DFT results

Ag2CdGeS4 (space group Pna21) by HSE06 => calculated energy band gap 2.01 eV [experimental value: band gap = 2.32 eV (orthorhombic, Pna2_1)]
CuTi₃₂C₁₂N₁₆ (space group R32, #155), no spin by r²SCAN => calculated energy band gap 0.00 eV